Calculated properties

crystal; symmetry; system; method; remark; result
BaPtP; No. 198; relaxed using the r2SCAN functional; r2SCAN + Boltzmann transport with a constant mean free path; "this method missed its lab check; the mean Hall coefficient's sign depends on the scattering that is assumed"; ordinary Hall coefficient R_0 in the weak-field limit at 295 K (negative for electron-like carriers) 21.6 ×10⁻¹⁰ m³/C
gas-phase reaction GaCp3 → GaCp2 + Cp; -; -; a collision-limit estimate on PBE0-D3(BJ); "not checked against measurements; a species has a lower, rearranged form"; "upper bound on log10(k∞/s⁻¹) at 200 °C -5.9; upper bound on log10(k∞/s⁻¹) at 300 °C -1.2; upper bound on log10(k∞/s⁻¹) at 400 °C 2.1"